Q: What does RPBE//rev-vdW-DF2 give for B adatom on Mo(321) (remark: the same calculation in rev-vdW-DF2 missed its lab check)?
A: The formation energy relative to BH3(g) and H2(g) is -1.11 eV.